First-principles data

Crystal; Symmetry; Functional; Result
LaMg2In3; P63/mmc; DFT-r2SCAN; "imaginary dielectric function ε_2 (interband only) at 0.5 eV 88; imaginary dielectric function ε_2 (interband only) at 0.75 eV 64; imaginary dielectric function ε_2 (interband only) at 1 eV 44; imaginary dielectric function ε_2 (interband only) at 1.25 eV 30; imaginary dielectric function ε_2 (interband only) at 1.5 eV 39; imaginary dielectric function ε_2 (interband only) at 2 eV 24"
orthorhombic intermetallic Sr4CuAu3; Pmm2, #25; DFT-r2SCAN; "imaginary dielectric function ε_2 (interband only) at 0.5 eV 20; imaginary dielectric function ε_2 (interband only) at 0.75 eV 34; imaginary dielectric function ε_2 (interband only) at 1 eV 30; imaginary dielectric function ε_2 (interband only) at 1.25 eV 16; imaginary dielectric function ε_2 (interband only) at 1.5 eV 13; imaginary dielectric function ε_2 (interband only) at 2 eV 8.5"
tetragonal ordered Mg0.75Zn0.25Pd; I4/mmm, #139; DFT-r2SCAN; "imaginary dielectric function ε_2 (interband only) at 0.5 eV 27; imaginary dielectric function ε_2 (interband only) at 0.75 eV 17; imaginary dielectric function ε_2 (interband only) at 1 eV 12; imaginary dielectric function ε_2 (interband only) at 1.25 eV 8.6; imaginary dielectric function ε_2 (interband only) at 1.5 eV 7.5; imaginary dielectric function ε_2 (interband only) at 2 eV 8.3"
Zr6CuZn5; Immm; DFT-r2SCAN; "imaginary dielectric function ε_2 (interband only) at 3 eV 17; imaginary dielectric function ε_2 (interband only) at 5 eV 6.8"
tetragonal intermetallic IrAuZn2; I4/mmm, #139; DFT-r2SCAN; "imaginary dielectric function ε_2 (interband only) at 3 eV 9.7; imaginary dielectric function ε_2 (interband only) at 5 eV 7.4"
orthorhombic Sr2AuGe2Si; Fmmm, #69; DFT-r2SCAN; "imaginary dielectric function ε_2 (interband only) at 0.5 eV 17; imaginary dielectric function ε_2 (interband only) at 0.75 eV 31; imaginary dielectric function ε_2 (interband only) at 1 eV 18; imaginary dielectric function ε_2 (interband only) at 1.25 eV 14; imaginary dielectric function ε_2 (interband only) at 1.5 eV 11; imaginary dielectric function ε_2 (interband only) at 2 eV 16"
orthorhombic intermetallic Ti2TaRh5; Pbam, #55; DFT-r2SCAN; "imaginary dielectric function ε_2 (interband only) at 3 eV 28; imaginary dielectric function ε_2 (interband only) at 5 eV 13"
orthorhombic barium strontium palladium phosphide BaSrPd3P3; Immm, #71; DFT-r2SCAN; "imaginary dielectric function ε_2 (interband only) at 0.5 eV 31; imaginary dielectric function ε_2 (interband only) at 0.75 eV 20; imaginary dielectric function ε_2 (interband only) at 1 eV 15; imaginary dielectric function ε_2 (interband only) at 1.25 eV 13; imaginary dielectric function ε_2 (interband only) at 1.5 eV 12; imaginary dielectric function ε_2 (interband only) at 2 eV 8.5"
Hf2FeAg; P4/mmm; DFT-r2SCAN; "imaginary dielectric function ε_2 (interband only) at 0.5 eV 65; imaginary dielectric function ε_2 (interband only) at 0.75 eV 48; imaginary dielectric function ε_2 (interband only) at 1 eV 28; imaginary dielectric function ε_2 (interband only) at 1.25 eV 20; imaginary dielectric function ε_2 (interband only) at 1.5 eV 17; imaginary dielectric function ε_2 (interband only) at 2 eV 14"
V3Ru3Rh2; Pmmm; DFT-r2SCAN; "imaginary dielectric function ε_2 (interband only) at 3 eV 29; imaginary dielectric function ε_2 (interband only) at 5 eV 8.5"
trigonal calcium palladium tin phosphide Ca3Pd4Sn2P2; P-3m1, #164; DFT-r2SCAN; "imaginary dielectric function ε_2 (interband only) at 3 eV 11; imaginary dielectric function ε_2 (interband only) at 5 eV 6.1"
Pt12AgSn3; P4/mmm; DFT-r2SCAN; "imaginary dielectric function ε_2 (interband only) at 0.5 eV 37; imaginary dielectric function ε_2 (interband only) at 0.75 eV 35; imaginary dielectric function ε_2 (interband only) at 1 eV 34; imaginary dielectric function ε_2 (interband only) at 1.25 eV 43; imaginary dielectric function ε_2 (interband only) at 1.5 eV 49; imaginary dielectric function ε_2 (interband only) at 2 eV 32"
tetragonal intermetallic Hf3Cu; P4/mmm, #123; DFT-r2SCAN; "imaginary dielectric function ε_2 (interband only) at 3 eV 12; imaginary dielectric function ε_2 (interband only) at 5 eV 8.5"
tetragonal lanthanum nickel palladium phosphide La2Ni4PdP3; P-4m2, #115; DFT-r2SCAN; "imaginary dielectric function ε_2 (interband only) at 0.5 eV 45; imaginary dielectric function ε_2 (interband only) at 0.75 eV 23; imaginary dielectric function ε_2 (interband only) at 1 eV 19; imaginary dielectric function ε_2 (interband only) at 1.25 eV 19; imaginary dielectric function ε_2 (interband only) at 1.5 eV 24; imaginary dielectric function ε_2 (interband only) at 2 eV 15"
tetragonal scandium indium oxide Sc4In2O; I4/mmm, #139; DFT-r2SCAN; "imaginary dielectric function ε_2 (interband only) at 3 eV 12; imaginary dielectric function ε_2 (interband only) at 5 eV 8.3"
cubic intermetallic MnPdZn2; Fm-3m, #225; DFT-r2SCAN; "imaginary dielectric function ε_2 (interband only) at 0.5 eV 11; imaginary dielectric function ε_2 (interband only) at 0.75 eV 5.7; imaginary dielectric function ε_2 (interband only) at 1 eV 6.0; imaginary dielectric function ε_2 (interband only) at 1.25 eV 7.8; imaginary dielectric function ε_2 (interband only) at 1.5 eV 11; imaginary dielectric function ε_2 (interband only) at 2 eV 7.9"
tetragonal ordered Zr0.5Ti0.5Fe; P4/mmm, #123; DFT-r2SCAN; "imaginary dielectric function ε_2 (interband only) at 3 eV 18; imaginary dielectric function ε_2 (interband only) at 5 eV 9.1"
cubic intermetallic MgPdPtAl; F-43m, #216; DFT-r2SCAN; "imaginary dielectric function ε_2 (interband only) at 0.5 eV 58; imaginary dielectric function ε_2 (interband only) at 0.75 eV 21; imaginary dielectric function ε_2 (interband only) at 1 eV 6.6; imaginary dielectric function ε_2 (interband only) at 1.25 eV 3.2; imaginary dielectric function ε_2 (interband only) at 1.5 eV 2.7; imaginary dielectric function ε_2 (interband only) at 2 eV 4.9"
orthorhombic intermetallic Ca3Y3Sn4; Amm2, #38; DFT-r2SCAN; "imaginary dielectric function ε_2 (interband only) at 3 eV 12; imaginary dielectric function ε_2 (interband only) at 5 eV 7.6"
Au7ZnAl2; I4/mmm; DFT-r2SCAN; "imaginary dielectric function ε_2 (interband only) at 0.5 eV 82; imaginary dielectric function ε_2 (interband only) at 0.75 eV 79; imaginary dielectric function ε_2 (interband only) at 1 eV 55; imaginary dielectric function ε_2 (interband only) at 1.25 eV 29; imaginary dielectric function ε_2 (interband only) at 1.5 eV 15; imaginary dielectric function ε_2 (interband only) at 2 eV 7.7"
monoclinic intermetallic PdAgZn4; C2/m, #12; DFT-r2SCAN; "imaginary dielectric function ε_2 (interband only) at 3 eV 9.2; imaginary dielectric function ε_2 (interband only) at 5 eV 4.6"
tetragonal Y3Ni4B4N3; I4/mmm, #139; DFT-r2SCAN; "imaginary dielectric function ε_2 (interband only) at 0.5 eV 33; imaginary dielectric function ε_2 (interband only) at 0.75 eV 11; imaginary dielectric function ε_2 (interband only) at 1 eV 11; imaginary dielectric function ε_2 (interband only) at 1.25 eV 12; imaginary dielectric function ε_2 (interband only) at 1.5 eV 11; imaginary dielectric function ε_2 (interband only) at 2 eV 9.3"
orthorhombic ordered Sr0.5Ca0.5; Pmma, #51; DFT-r2SCAN; "imaginary dielectric function ε_2 (interband only) at 0.5 eV 45; imaginary dielectric function ε_2 (interband only) at 0.75 eV 33; imaginary dielectric function ε_2 (interband only) at 1 eV 25; imaginary dielectric function ε_2 (interband only) at 1.25 eV 19; imaginary dielectric function ε_2 (interband only) at 1.5 eV 17; imaginary dielectric function ε_2 (interband only) at 2 eV 8.1"
LaNi2Zn2; I4/mmm; DFT-r2SCAN; "imaginary dielectric function ε_2 (interband only) at 3 eV 12; imaginary dielectric function ε_2 (interband only) at 5 eV 4.4"
Cu3Ag4; I4/mmm; DFT-r2SCAN; "imaginary dielectric function ε_2 (interband only) at 3 eV 3.8; imaginary dielectric function ε_2 (interband only) at 5 eV 4.2"
tetragonal yttrium niobium iridium silicide Y2NbIr4Si3; P-4m2, #115; DFT-r2SCAN; "imaginary dielectric function ε_2 (interband only) at 0.5 eV 41; imaginary dielectric function ε_2 (interband only) at 0.75 eV 27; imaginary dielectric function ε_2 (interband only) at 1 eV 24; imaginary dielectric function ε_2 (interband only) at 1.25 eV 19; imaginary dielectric function ε_2 (interband only) at 1.5 eV 19; imaginary dielectric function ε_2 (interband only) at 2 eV 15"
tetragonal tin antimonide Sn3Sb; P4/mmm, #123; r2SCAN+rVV10; "imaginary dielectric function ε_2 (interband only) at 0.5 eV 135; imaginary dielectric function ε_2 (interband only) at 0.75 eV 69; imaginary dielectric function ε_2 (interband only) at 1 eV 77; imaginary dielectric function ε_2 (interband only) at 1.25 eV 44; imaginary dielectric function ε_2 (interband only) at 1.5 eV 29; imaginary dielectric function ε_2 (interband only) at 2 eV 13"
cubic intermetallic Y4Ga12Al; Im-3m, #229; DFT-r2SCAN; "imaginary dielectric function ε_2 (interband only) at 0.5 eV 111; imaginary dielectric function ε_2 (interband only) at 0.75 eV 60; imaginary dielectric function ε_2 (interband only) at 1 eV 55; imaginary dielectric function ε_2 (interband only) at 1.25 eV 54; imaginary dielectric function ε_2 (interband only) at 1.5 eV 49; imaginary dielectric function ε_2 (interband only) at 2 eV 31"
monoclinic intermetallic Pd8Cu2Au3; P2/m, #10; DFT-r2SCAN; "imaginary dielectric function ε_2 (interband only) at 0.5 eV 99; imaginary dielectric function ε_2 (interband only) at 0.75 eV 64; imaginary dielectric function ε_2 (interband only) at 1 eV 44; imaginary dielectric function ε_2 (interband only) at 1.25 eV 33; imaginary dielectric function ε_2 (interband only) at 1.5 eV 26; imaginary dielectric function ε_2 (interband only) at 2 eV 19"
Cu3Ag; P4/nmm; DFT-r2SCAN; "imaginary dielectric function ε_2 (interband only) at 3 eV 5.3; imaginary dielectric function ε_2 (interband only) at 5 eV 5.4"
BiZrGe2O8; I-4m2; DFT-r2SCAN; "imaginary dielectric function ε_2 (interband only) at 3 eV 1.5; imaginary dielectric function ε_2 (interband only) at 5 eV 1.0"
tetragonal intermetallic RhPtSn4; P4/mmm, #123; DFT-r2SCAN; "imaginary dielectric function ε_2 (interband only) at 0.5 eV 31; imaginary dielectric function ε_2 (interband only) at 0.75 eV 24; imaginary dielectric function ε_2 (interband only) at 1 eV 22; imaginary dielectric function ε_2 (interband only) at 1.25 eV 21; imaginary dielectric function ε_2 (interband only) at 1.5 eV 20; imaginary dielectric function ε_2 (interband only) at 2 eV 19"